First-principles data

We ran optB88-vdW on the (001) surface of β-LiSn in I41/amd (4.3 Å film) and found that its mean density of states in a window of roughly ±0.2 eV centred on E_F is 0.621 states/eV per atom.

We ran vdW-DF-C09 on intermetallic AuCu2Zn in Pmm2 and found that its mean density of states in a window of roughly ±0.2 eV centred on E_F is 0.272 states/eV per atom and its mean Fermi velocity ⟨v_F⟩ is 10.26 10⁵ m/s.